Within r²SCAN, brannerite-type ZnV2O6 in C2/m is found to have a nearest-neighbour bond length d(V–O) of 1.66 Å and a nearest-neighbour bond length d(Zn–O) of 1.96 Å.

Within r²SCAN, Au$_{2}$NiLa in Cmcm, No. 63 is found to have an imaginary part of the interband dielectric function at 3 eV of 12 and an imaginary part of the interband dielectric function at 5 eV of 7.2.

Within r2SCAN+rVV10, TcTlCl$_{4}$ in P-1, No. 2 is found to have a theoretical smallest direct gap of 1.35 eV and a theoretical band gap with SOC of 1.20 eV.

Within r2SCAN+U, VTaKO$_{5}$ in C2/c, No. 15 is found to have a heat of formation of -2.8 eV atom⁻¹.

Within r²SCAN, CaAg2CuF6 in P21/c is found to have an electron effective mass of 13.00 m₀.

AuCs$_{4}$H$_{3}$ in Pmmm, No. 47 was studied in r2SCAN+SOC, where its spin splitting ΔE$_{VB}$ equals 0.00 meV, its VB spin-splitting coefficient α equals 0.00 eV Å, its conduction band spin-splitting energy equals 0.00 meV and its CB spin-splitting coefficient α equals 0.00 eV Å.

ZnPdPr in P-62m, No. 189 was studied in r²SCAN, where its hyperbolic window width equals 0.00 eV and its ⟨ε$_{2}$^inter⟩ (800–2500 nm) equals 42.

C$_{17}$H$_{17}$N$_{3}$Zn in C2/c, No. 15 was studied in r2SCAN+rVV10, where its main component V$_{zz}$ of the EFG tensor at Zn equals -14.6 ×10²¹ V/m², its EFG asymmetry parameter η at the Zn site equals 0.30, its magnitude of e²qQ/h at the Zn site equals 43.2 MHz and its highest zero-field quadrupole resonance frequency of the Zn nuclei equals 12.7 MHz.